Calculated properties

compound; case; method; shortest B-Cu distance from the solute [Å]; Bader charge of the B solute [e]; Voronoi volume of the B solute [Å³]
B solute at the fcc Cu Σ5 (001) twist grain boundary; ground-state solute position, one solute per 0.64 nm² of boundary; r²SCAN; 2.04; -0.37; 8.0